DFT results

compound & system & theory & result \\
\hline
lithium- and scandium-codoped wurtzite ZnO, with 16.7% and 16.7% of cation sites occupied, respectively & cell and ions relaxed to zero stress, single Zn₃₂Li₈Sc₈O₄₈ SQS cell & r2SCAN+rVV10 & effective coordination number around Zn 3.9; mean Zn bond length 1.965 Å; effective coordination number around Li 3.8; mean Li bond length 1.957 Å; effective coordination number around Sc 4.2; mean Sc bond length 2.012 Å \\
ZB ZnO containing 50% beryllium (cation basis) & cell and ions relaxed to zero stress, single Zn₂₄Be₂₄O₄₈ SQS cell & r2SCAN+rVV10 & effective coordination number around Zn 4.0; mean Zn bond length 1.944 Å; effective coordination number around Be 3.9; mean Be bond length 1.677 Å; effective coordination number around O 3.3; mean O bond length 1.753 Å \\
wurtzite ZnO with Li on 4.17% of the cation sites and In on 4.17% of the cation sites & stress-free, one quasi-random Zn44Li2In2O48 cell & r2SCAN+rVV10 & effective coordination number around Zn 4.0; mean Zn bond length 1.966 Å; effective coordination number around Li 4.0; mean Li bond length 1.969 Å; effective coordination number around In 4.0; mean In bond length 2.058 Å \\
Sr-doped wurtzite ZnO with Sr on 8.33% of cation sites & cell and ions relaxed to zero stress, single Zn₄₄Sr₄O₄₈ SQS cell & r2SCAN+rVV10 & effective coordination number around Zn 4.0; mean Zn bond length 1.973 Å; effective coordination number around Sr 4.1; mean Sr bond length 2.341 Å; effective coordination number around O 3.8; mean O bond length 1.979 Å \\
zinc blende Zn0.67Mg0.33O with uncompensated vacancies on 2.08% of the O sites & cell and ions relaxed to zero stress, single Zn₃₂Mg₁₆O₄₇ SQS cell & r2SCAN+rVV10 & effective coordination number around Zn 3.9; mean Zn bond length 1.971 Å; effective coordination number around Mg 4.0; mean Mg bond length 1.958 Å; effective coordination number around O 4.0; mean O bond length 1.966 Å \\